Calculated properties

## the reaction Ti(CH3)CpCl2* + H* → TiCpCl2* + CH4* on Al-terminated Al3Ti(110)
harmonic transition-state theory on r2SCAN+rVV10//rev-vdW-DF2 results
remark: the same calculation in rev-vdW-DF2 missed its lab check on barriers; may include the slab's own magnetism; the barrier may be far too high, as the path may not begin at the reactant's lowest pose
log10 k_b (s⁻¹ per site, unit coverages) at 300 °C: -10.0

## SiHCl3(a) → SiCl3(a) + H(a) on the Si-terminated (111) face of CoSi2
harmonic transition-state theory on RPBE//rev-vdW-DF2 results
log10 k_b (s⁻¹ per site, unit coverages) at 300 °C: 1.3
log10 of the reactive sticking coefficient at 300 °C: -11.6

## reaction Cu(vtms)* → Cu* + vtms* on Al-terminated θ-CuAl2(001), vtms: vinyltrimethylsilane, SiC5H12
harmonic transition-state theory on RPBE//rev-vdW-DF2 results
remark: the surface itself rearranges; the saddle has no imaginary mode on a rigid slab
log10 k_b (s⁻¹ per site, unit coverages) at 300 °C: 7.3

## NH3* + F* → NH2* + HF* on Mo(110) predosed to 7.1 F per nm², 1.12 nm² cell
harmonic transition-state theory on optB88-vdW//rev-vdW-DF2 results
remark: the same calculation in rev-vdW-DF2 missed its lab check on clean surfaces' barriers; the layer rearranges into a higher form than its reference, and a lower one may exist; an adsorbed state may be short-lived
log10 k_b (s⁻¹ per site, unit coverages) at 300 °C: 12.4

## AlHF(a) → AlF(a) + H(a) on IrAl(110)-Al/Ir
harmonic transition-state theory on optB88-vdW//rev-vdW-DF2 results
remark: the same calculation in rev-vdW-DF2 missed its lab check on barriers
log10 k_b (s⁻¹ per site, unit coverages) at 300 °C: 10.7

## NH3* → NH2* + H* on Ru(10-15) precovered with 5.9 C2H5/nm², 1.35 nm² cell
harmonic transition-state theory on rev-vdW-DF2 results
remark: this method missed its lab check on clean surfaces' barriers; the layer rearranges into a lower form than its reference; the layer has a lower arrangement that the search missed; the layer rearranges into a higher form than its reference, and a lower one may exist; the search may have missed a lower arrangement of the layer
log10 k_b (s⁻¹ per site, unit coverages) at 300 °C: 1.9

## the reaction AlClI2* → AlI2* + Cl* on Al/Ni-terminated NiAl(110)
harmonic transition-state theory on optB88-vdW//rev-vdW-DF2 results
remark: the same calculation in rev-vdW-DF2 missed its lab check on barriers
log10 k_b (s⁻¹ per site, unit coverages) at 300 °C: 11.9
log10 of the reactive sticking coefficient at 300 °C: 0.0

## CN dissociation (CN* → C* + N*) on Rh(111) with atomic carbon preadsorbed at 4.0 nm⁻², 1.01 nm² cell
harmonic transition-state theory on RPBE//rev-vdW-DF2 results
log10 k_b (s⁻¹ per site, unit coverages) at 300 °C: -0.1

## elementary step SiBr3I* + * → SiBr3* + I* on tetragonal MoSi2(112) with Si termination
harmonic transition-state theory on optB88-vdW//rev-vdW-DF2 results
remark: the same calculation in rev-vdW-DF2 missed its lab check on barriers
log10 k_b (s⁻¹ per site, unit coverages) at 300 °C: -1.6
log10 of the reactive sticking coefficient at 300 °C: 0.0

## the reaction AlCl4* → AlCl3* + Cl* on Al/Co-terminated CoAl(110)
harmonic transition-state theory on optB88-vdW//rev-vdW-DF2 results
remark: the same calculation in rev-vdW-DF2 missed its lab check on barriers; the barrier may be too low, as DFT didn't follow the whole path
log10 k_b (s⁻¹ per site, unit coverages) at 300 °C: 9.1

## HCl* → Cl* + H* on CO-precovered Ir(111) (5.8 CO/nm²), 1.03 nm² cell
harmonic transition-state theory on RPBE//rev-vdW-DF2 results
log10 k_b (s⁻¹ per site, unit coverages) at 300 °C: 6.3

## Mo(NH2)Cl3* → Mo(NH)Cl3* + H* on the Mo/N-terminated β-Mo2N(001) surface
harmonic transition-state theory on r2SCAN+rVV10//rev-vdW-DF2 results
remark: the same calculation in rev-vdW-DF2 missed its lab check on barriers; the program warned about an electronic state
log10 k_b (s⁻¹ per site, unit coverages) at 300 °C: 1.6

## reaction Al(CH3CH(CH2)CH3)2(Cp)* → Al(CH3CH(CH2)CH3)2* + (Cp)* on Al-terminated Al3Ta(110)
harmonic transition-state theory on RPBE//rev-vdW-DF2 results
remark: the barrier may be too low, as DFT didn't follow the whole path
log10 k_b (s⁻¹ per site, unit coverages) at 300 °C: 3.5
log10 of the reactive sticking coefficient at 300 °C: -14.5

## the reaction COH* → OH* + C* on Si-terminated PtSi(011) (axes b < a < c)
harmonic transition-state theory on rev-vdW-DF2 results
remark: this method missed its lab check on barriers
log10 k_b (s⁻¹ per site, unit coverages) at 300 °C: -6.4

## Nb(CO)4* → Nb(CO)3* + CO* on Si-terminated NbSi2(10-12)
harmonic transition-state theory on optB88-vdW//rev-vdW-DF2 results
remark: the same calculation in rev-vdW-DF2 missed its lab check on barriers
log10 k_b (s⁻¹ per site, unit coverages) at 300 °C: 4.0

## C2H5* → CH3* + CH2* reaction on aluminum-terminated γ-TiAl(110)
harmonic transition-state theory on RPBE//rev-vdW-DF2 results
remark: a lower minimum than the products' lies just after the saddle
log10 k_b (s⁻¹ per site, unit coverages) at 300 °C: -0.5

## the reaction NiCl2* + H* → NiCl* + HCl* on Ni/Si-terminated NiSi(111)
harmonic transition-state theory on r2SCAN+rVV10//rev-vdW-DF2 results
remark: the same calculation in rev-vdW-DF2 missed its lab check on barriers; the saddle is only one stage's, and another may be higher; DFT didn't follow the whole path
log10 k_b (s⁻¹ per site, unit coverages) at 300 °C: 12.6

## the reaction Ru(acac)3* → Ru(CH3C(O)CC(CH3)O)(acac)2* + H* on Al-terminated RuAl(100), acac: acetylacetonate
harmonic transition-state theory on rev-vdW-DF2 results
remark: this method missed its lab check on barriers; close to its periodic image, so may depend on the cell's size; a much lower path may exist
log10 k_b (s⁻¹ per site, unit coverages) at 300 °C: -26.5

## the reaction OSiO* → SiO* + O* on Si-terminated TaSi2(10-12)
harmonic transition-state theory on optB88-vdW//rev-vdW-DF2 results
remark: the same calculation in rev-vdW-DF2 missed its lab check on barriers; the surface itself rearranges
log10 k_b (s⁻¹ per site, unit coverages) at 300 °C: 5.3

## splitting of CH2NH* into CH2* and NH* on the tetragonal WSi2(112) surface with silicon as the outermost layer
harmonic transition-state theory on optB88-vdW//rev-vdW-DF2 results
remark: the same calculation in rev-vdW-DF2 missed its lab check on barriers; the surface itself rearranges
log10 k_b (s⁻¹ per site, unit coverages) at 300 °C: -2.9

## elementary step Si2Cl6* → SiCl2SiCl3* + Cl* on the Ni-terminated (100) surface of δ-Ni2Si (axes b < a < c)
harmonic transition-state theory on RPBE//rev-vdW-DF2 results
remark: a pose with a barely broken bond is lower; the saddle is mainly another motion than the bond's breaking
log10 k_b (s⁻¹ per site, unit coverages) at 300 °C: -2.2

## the reaction TiCpCl* → Ti(Cp)* + Cl* on Si-terminated C49-TiSi2(021) (axes a < c < b)
harmonic transition-state theory on rev-vdW-DF2 results
remark: this method missed its lab check on barriers; the saddle has no imaginary mode on a rigid slab; the surface itself rearranges; the barrier may be far too high, as the path may not begin at the reactant's lowest pose
log10 k_b (s⁻¹ per site, unit coverages) at 300 °C: 5.0

## the reaction Si2* → 2 Si* on Si-terminated NiSi2(111)
harmonic transition-state theory on RPBE//rev-vdW-DF2 results
log10 k_b (s⁻¹ per site, unit coverages) at 300 °C: 4.9

## NH2* + O* -> NH* + OH* step on the Ru/Si-terminated CsCl-type RuSi(110) slab
harmonic transition-state theory on optB88-vdW//rev-vdW-DF2 results
remark: the same calculation in rev-vdW-DF2 missed its lab check on barriers
log10 k_b (s⁻¹ per site, unit coverages) at 300 °C: 5.7

## W(110) surface reaction step Al(CH3)2(s) + WO2Cl2(s) → Al(CH3)2Cl(s) + WO2Cl(s), with (s) denoting an adsorbed surface species
harmonic transition-state theory on rev-vdW-DF2 results
remark: this method missed its lab check on barriers; only an estimate, as no saddle converged
log10 k_b (s⁻¹ per site, unit coverages) at 300 °C: 8.5